When the Hf-vacancy pair (Hf_Al–Va_N) in 2H-aluminum nitride (charge 0, spin 1, about Cs symmetry, nucleus: Al with 3 N at 1.90 to 1.92 Å, 2.92 Å from the atom with the most spin, mean of 2 alike) is calculated with HSE, the ²⁷Al nuclear quadrupole coupling constant (NQCC) is 3.99 MHz, the electric field gradient asymmetry parameter is 0.86, the Voronoi atomic spin population ρ is 0.226 electrons, the atomic s spin population ρ_s (PAW sphere) is 0.022 electrons, the local p-channel spin population (PAW-sphere projection) is 0.040 electrons and the integrated d spin density inside the atomic PAW sphere is 0.011 electrons.